Computed values

At the LAK on r2SCAN geometries level, a Zn atom (bonded to 5 O; 3.05 Å from the defect) at interstitial H (charge -1; as H on metal; nearest metals Zn at 1.7 Å, In at 2.0 Å, Ga at 2.4 Å, Zn at 3.0 Å and Ga at 3.1 Å) in amorphous InGaZnO4 (cooled at 3 K/ps) (remark: such values missed their lab check; a learned potential made the glass; usually not the lowest form at this charge) shows an electric quadrupole interaction constant C_Q(⁶⁷Zn) of 12.5 MHz.
According to LAK on r2SCAN geometries, a Zn atom (bonded to 3 O and 1 H; to 4 O without the defect; 1.88 Å from the defect) at an O vacancy holding one H (charge +1; as H on metal; the missing O was bonded to 1 In, 1 Ga and 2 Zn; nearest metals Zn at 1.9 Å, Ga at 1.9 Å, In at 2.2 Å, Zn at 2.4 Å and In at 3.4 Å) in amorphous InGaZnO_x (In/Ga/Zn molar ratio 1/1/2) (remark: such values missed their lab check; a learned potential made the glass) has an electric quadrupole interaction constant C_Q(⁶⁷Zn) of 31.1 MHz.